| Formula | Symmetry | System | Theory | Remark | Maximum zone-center phonon frequency (no LO-TO splitting) [1/cm] |
|---|---|---|---|---|---|
| MgPtAgIn | F-43m | on the lattice of MgPtCuIn | PET-OMAD-S (machine-learned potential) | without LO-TO splitting | 272 |
| zinc-blende CoN | - | - | optB88-vdW | without LO-TO splitting | 615 |
| As3 Ga3 In1 P1 | Amm2 | - | GGA-PBEsol | without LO-TO splitting | 312 |
| magnesium palladium antimonide (Mg2Pd3Sb) | P-3m1 | +2.4% (0001) biaxial strain, out-of-plane dimension fixed | GGA-PBEsol | without LO-TO splitting | 253 |